## KBa₄Be₄V₂O₆(BO₃)₄ICl₂ (P4₂nm)
GGA-PBEsol results
piezoelectric coefficient e33 along the direction of its maximum: 0.82 C/m²
maximum longitudinal piezoelectric coefficient d33: 11.5 pC/N
maximum longitudinal piezoelectric voltage coefficient: 132.2 mV m/N
largest shear piezoelectric strain constant: 9.5 pC/N
hydrostatic piezoelectric charge coefficient: 9.1 pC/N
maximum electromechanical coupling coefficient k_t²: 10.2 %

## Cs₃TaNb₂O₆F₆ (Pc)
r²SCAN results
piezoelectric coefficient e33 along the direction of its maximum: 4.94 C/m²
maximum longitudinal piezoelectric coefficient d33: 178.6 pC/N
maximum longitudinal piezoelectric voltage coefficient: 169.2 mV m/N
largest shear piezoelectric strain constant: 376.2 pC/N
hydrostatic piezoelectric charge coefficient: 27.5 pC/N
maximum electromechanical coupling coefficient k_t²: 49.5 %

## Sc₄TiO₈ (Amm2)
r²SCAN results
piezoelectric coefficient e33 along the direction of its maximum: 0.90 C/m²
maximum e31,f: 2.30 C/m²
hydrostatic piezoelectric charge coefficient: 0.6 pC/N
minimum principal piezoelectric strain coefficient for a field along the polar axis: -1.6 pC/N

## MgMnS₂ (Pmn2₁)
r2SCAN+rVV10 results
piezoelectric coefficient e33 along the direction of its maximum: 0.08 C/m²
maximum longitudinal piezoelectric coefficient d33: 6.4 pC/N
largest shear piezoelectric strain constant: 7.8 pC/N
hydrostatic piezoelectric charge coefficient: 1.7 pC/N
minimum principal piezoelectric strain coefficient for a field along the polar axis: -3.1 pC/N
maximum e31,f: 0.21 C/m²

## GaHf₂TaO₈ (I4̄2m)
GGA-PBEsol results
piezoelectric coefficient e33 along the direction of its maximum: 3.20 C/m²
maximum longitudinal piezoelectric voltage coefficient: 189.0 mV m/N
hydrostatic piezoelectric charge coefficient: 0.0 pC/N
maximum electromechanical coupling coefficient k_t²: 11.6 %
maximum thickness-shear electromechanical coupling coefficient k²: 91.1 %

## Li₆Mg₃CrGe₂O₁₂ (P1)
r2SCAN+U results
piezoelectric coefficient e33 along the direction of its maximum: 1.15 C/m²
maximum longitudinal piezoelectric coefficient d33: 15.2 pC/N
largest shear piezoelectric strain constant: 18.5 pC/N
hydrostatic piezoelectric charge coefficient: 2.9 pC/N
maximum e31,f: 0.99 C/m²

## ScAl₁₆N₁₇ (Cmc2₁)
r²SCAN results
piezoelectric coefficient e33 along the direction of its maximum: 1.72 C/m²
maximum longitudinal piezoelectric coefficient d33: 6.5 pC/N
maximum longitudinal piezoelectric voltage coefficient: 63.4 mV m/N
largest shear piezoelectric strain constant: 7.6 pC/N
hydrostatic piezoelectric charge coefficient: 1.4 pC/N
maximum electromechanical coupling coefficient k_t²: 8.7 %

## wurtzite LaN
r²SCAN results
piezoelectric coefficient e33 along the direction of its maximum: 1.99 C/m²
maximum longitudinal piezoelectric coefficient d33: 82.7 pC/N
maximum longitudinal piezoelectric voltage coefficient: 234.1 mV m/N
largest shear piezoelectric strain constant: 86.8 pC/N
hydrostatic piezoelectric charge coefficient: 24.0 pC/N
maximum electromechanical coupling coefficient k_t²: 21.3 %